{"formula": "tetragonal Ga-Bi compound Ga3Bi", "sg": "P4mm", "xc": "r2SCAN meta-GGA", "a [Å]": 4.002, "lattice constant c [Å]": 5.641}
{"formula": "rhombohedral Ga-Al-Bi compound GaAlBi2", "sg": "R3m", "case": "(11-20) surface, thickness t = 11.2 Å", "xc": "DFT-LDA", "ionization energy [eV]": 4.28}
{"formula": "kesterite Cu2ZnGeS4", "case": "Ca(Zn), site fraction 1/5", "xc": "DFT (PBEsol)", "energy of substitution [eV]": -1.69}
{"formula": "TaW", "sg": "P-1", "case": "neutral W vacancy (site 3 of 4), 32-atom cell", "xc": "SG4", "DOS within ~0.4 eV of E_F [states/eV per atom]": 0.777}
{"formula": "monoclinic YSbS3", "sg": "P21/m", "case": "(0 1 0) surface, thickness t = 6.1 Å", "xc": "vdW-DF3-opt1", "remark": "doubtful: it includes the strain energy of another functional's geometry", "surface energy γ [J/m2]": 0.81}
{"formula": "monoclinic Sc4SbTe3", "sg": "C2/m", "case": "I(Te) (site 1 of 2), site fraction 1/18", "xc": "r2SCAN meta-GGA", "DOS within ~0.4 eV of E_F [states/eV per atom]": 0.695}
{"formula": "4H-GeC", "sg": "P63mc", "case": "V(Ge)⁰ (site 2 of 2), supercell of 32 atoms", "xc": "B1WC", "calculated largest E_g near the Fermi energy [eV]": 1.101, "calculated E_gap (HOMO-LUMO) [eV]": 0.000}
{"formula": "rhombohedral mercury zinc oxide (HgZnO2)", "sg": "R-3m", "case": "(10-10) surface, thickness t = 3.7 Å", "xc": "DFT-LDA", "surface energy γ [J/m2]": 1.62}
{"formula": "cubic Pd-Al-Ga compound Pd8Al7Ga", "sg": "Fd-3m", "case": "distant pair", "xc": "HSE06 hybrid DFT", "remark": "doubtful: it includes the strain energy of another functional's geometry", "pair association energy (negative favors association) [eV]": 0.017}
{"formula": "tetragonal platinum gallium silicide (PtGaSi)", "sg": "P4/nmm", "xc": "DFT (PBEsol)", "atomic volume [A^3/atom]": 16.6}
{"formula": "rhombohedral Mg2Zn3Se2Te3", "sg": "R3m", "xc": "DFT (PBEsol)", "E_form [eV atom⁻¹]": -0.68}
{"formula": "stannite Cu2HgGeS4", "sg": "I-42m", "measured": "Cu2HgGeS4 (high-temperature orthorhombic, Pmn21): band gap 1.6 eV", "xc": "MN12-SX", "calculated largest E_g near the Fermi energy [eV]": 0.972, "calculated E_gap (HOMO-LUMO) [eV]": 0.972}
{"formula": "triclinic indium silver telluride (InAg8Te6)", "sg": "P1", "case": "mid pair", "xc": "DFT (PBEsol)", "remark": "doubtful: the cells may differ in a second way, such as a distortion that only some of them made, so their differences needn't come from the stated change", "pair association energy (negative favors association) [eV]": -0.422}
{"formula": "hexagonal lanthanum scandium oxide (LaScO3)", "sg": "P-6m2", "case": "Sc(La)⁰, supercell of 45 atoms", "xc": "r2SCAN meta-GGA", "mean outward relaxation of the nearest neighbours around the defect [Å]": -0.209, "maximum atomic displacement in the host lattice [Å]": 0.209}
{"formula": "PdNi5", "sg": "P-3m1", "case": "(10-10) surface, 8.8 Å film", "xc": "MVS", "magnetic moment per atom [Bohr magnetons per atom]": 0.71}
{"formula": "tetragonal Cs2SeF2Cl4", "sg": "I4/mmm", "case": "Bi(Se), site fraction 1/4", "xc": "r2SCAN+D3(BJ)-ATM", "calculated largest E_g near the Fermi energy [eV]": 2.146, "calculated E_gap (HOMO-LUMO) [eV]": 0.322}
{"formula": "monoclinic Sc-Cu-Zn compound Sc2Cu2Zn3", "sg": "C2/m", "case": "(1 0 0) surface, thickness t = 4.2 Å", "xc": "r2SCAN meta-GGA", "DOS within ~0.2 eV of E_F [states/eV per atom]": 0.690}
{"formula": "monoclinic SnPt3S3Se5", "sg": "Pm", "case": "V(S)⁰ (next to 1 Pt and 2 Sn), supercell of 24 atoms", "xc": "rev-vdW-DF2", "calculated largest E_g near the Fermi energy [eV]": 0.366, "calculated E_gap (HOMO-LUMO) [eV]": 0.366}
{"formula": "trigonal Ti2Sn2SSe7", "sg": "P3m1", "case": "V(Sn)⁰ (site 1 of 2), 36-atom host supercell, chemical potentials taken from the elemental phases", "xc": "DFT-LDA", "remark": "doubtful: it includes the strain energy of another functional's geometry", "E_f [eV]": 4.26}
{"formula": "VCoNi2Si5", "sg": "Imm2", "case": "(010) surface, 7.6 Å film", "xc": "DFT-LDA", "DOS within ~0.2 eV of E_F [states/eV per atom]": 0.441}
{"formula": "Y3PtAu2In3", "sg": "P-62m", "case": "(10-10) surface, 13.3 Å film", "xc": "r2SCAN+SOC", "remark": "doubtful: it includes the strain energy of another functional's geometry", "surface energy γ [J/m2]": 1.43}
{"formula": "orthorhombic indium gallium arsenide (InGa2As3)", "sg": "C2221", "xc": "DFT (PBEsol)", "E_form [eV atom⁻¹]": -0.27}
{"formula": "tetragonal Co-Ag-Zn compound CoAg3Zn4", "sg": "P4/mmm", "xc": "MACE-MPA-0 (machine-learned potential)", "E_form [eV atom⁻¹]": -0.03}
{"formula": "rhombohedral niobium oxide (Nb2O3)", "sg": "R-3", "case": "(10-11) surface, thickness t = 12.5 Å", "xc": "vdW-DF3-opt2", "E_vac − E_CBM [eV]": 4.33}